Ga4N2PAs in No. 121, +3% biaxial strain in the (110) plane, other dimensions held by DFT (r2SCAN) => mean nearest-neighbour (NN) spacing 2.160 angstrom, min. N–1NN distance 2.081 angstrom, longest N bond length in the first coordination shell 2.119 angstrom
ordered Sn0.5Si0.5C in No. 115, +2.4% biaxial strain in the (001) plane, other dimensions held by PBE0 => computed energy band gap 2.93 eV
CdS in P63mc, on the lattice of HgS by PET-OMat-S (machine-learned potential) => B_0 46 GPa [observed: unstrained CdS (greenockite, P63mc): bulk modulus 60.7 GPa (single crystal, 298 K, adiabatic, constant electric field)]
GaAlCu2O4 in No. 149 by DFT (PBEsol) => ρ 5.725 g/cm3, mean nearest-neighbour (NN) spacing 1.875 angstrom, lattice parameter a 5.045 angstrom, c lattice constant 11.36 angstrom
TiZrPb2O6 in No. 160, +1% biaxial strain in the (0001) plane, other dimensions held by DFT (r2SCAN) (remark: doubtful) => electron band mass 1.65 mₑ
RuSe2 in No. 58 by PBE+SOC => computed energy band gap 0.62 eV [observed: RuSe2 (pyrite, Pa-3): optical gap 1.0 eV (polycrystal)]
ordered ZrS1.5Te0.5 in No. 156 by PBE+D3(BJ) => V/N 23.3 Å³/atom
NiPdFe2 in No. 123, +3% biaxial strain in the (001) plane by DFT (PBEsol) => V/N 12.4 Å³/atom
A15 AuTi3, +2% biaxial strain in the (001) plane by DFT (r2SCAN) => ρ 8.367 g/cm3, mean nearest-neighbour (NN) spacing 2.623 angstrom, min. Ti–1NN distance 2.511 angstrom, longest Ti bond length in the first coordination shell 3.164 angstrom, lattice strain Δd/d_0 of the (001) planes -1.287 %
hunchunite (PbAu2) by PET-OMat-S (machine-learned potential) => B_0 85 GPa
Mg4Sb2Se in No. 123, on the lattice of Mg4As2Se by DFT-LDA => mean nearest-neighbour (NN) spacing 2.652 angstrom, Sb-site bond length averaged over the 6 nearest neighbours 2.675 angstrom
ordered Ga0.5Al0.5Sb in No. 156 by DFT (PBEsol) => B_0 53 GPa